NiAs-type RhBi (P63/mmc) / DFT (PBEsol) (remark: without LO-TO splitting) / ω_max(Γ) 204 cm-1
orthorhombic Nb5Mn (Cmmm) / r2SCAN meta-GGA / ρ 8.583 g/cm^3 / ⟨d_NN⟩ 2.693 Å / lattice constant a 4.654 Å / unit-cell edge length b 13.45 Å / lattice constant c 3.211 Å / average Mn-site bond length (8 nearest neighbors) 2.734 Å
V2ZrN (Cmmm) / PBEsol+DMFT / largest local d moment surviving at long times in the paramagnet 0.288 μB / largest equal-time local magnetic moment of any d shell 1.851 μB / mass enhancement m*/m 1.290
rhombohedral La2RuCu3 (R-3m) / SCAN / volume per atom 17.9 Å³/atom
Mo3AlNi2 (P3m1) / DFT (PBEsol) / lowest zone-center optical phonon frequency (negative if imaginary) -42.06 cm-1
trigonal Pt5Se6Te4 (P3m1), under uniaxial strain of +0.75% in the [11-20] direction / vdW-DF3-opt2 / calculated bandgap 0.00 eV
orthorhombic VPd2 (Cmcm) / r2SCAN meta-GGA / total magnetic moment per atom 0.30 Bohr magnetons per atom
rhombohedral CsSbBr6 (R-3), using the CsSbCl6 cell parameters / r2SCAN meta-GGA / ⟨d_NN⟩ 2.701 Å / first-shell ⟨d⟩ at the Br site 2.566 Å
monoclinic KRbAl2S4 (Pm) / SG4 (remark: doubtful: the cell and its end members may not have kept one structure) / alloy formation enthalpy from the Ama2 parent compounds RbAlS2 and KAlS2 0.530 meV/atom
tetragonal MgTiRu2 (P4/mmm) / r2SCAN meta-GGA / ab-plane electron-phonon resistivity at 300 K 14.53 μΩ cm / c-axis electron-phonon resistivity at 300 K 18.59 μΩ cm / electron-phonon mass enhancement parameter λ 0.530 / electron MFP at 300 K 5.376 nm
Ag2HgGeTe3S (Cm) / DFT (PBEsol) / heat of formation -0.09 eV per atom
Ca2AlTaO6 (Fm-3m) / HSE06 hybrid DFT / lowest zone-center optical phonon frequency (negative if imaginary) -188.8 cm-1